Computed values

1. bare AlN(10-10), recoil ejection of Al from the surface, kick 25° from the outward normal at a random open azimuth to the Al atom, which has 3 Al-N bonds to the surface and lies 0.21 Å below the highest atom, 0.93 nm² cell at 0 K, one trajectory after a recoil of 15.51 eV: r2SCAN molecular dynamics local magnetic moment in the atomic spheres of the Al at 6.11 fs 0.00 μB, local magnetic moment in the atomic spheres of the Al at 11.86 fs 0.17 μB, local magnetic moment in the atomic spheres of the Al at 18.24 fs 0.20 μB, local magnetic moment in the atomic spheres of the Al at 25.38 fs 0.02 μB, local magnetic moment in the atomic spheres of the Al at 34.5 fs 0.01 μB, local magnetic moment in the atomic spheres of the Al at 43.03 fs 0.01 μB